Compound & Space group & Theory & Remark & Maximum local spin moment [Bohr magnetons] \\
\hline
Ruddlesden–Popper Mn$_2$Ca$_3$O$_7$ & Cmc2$_1$ & r2SCAN+rVV10 & not the ground state & 2.571 \\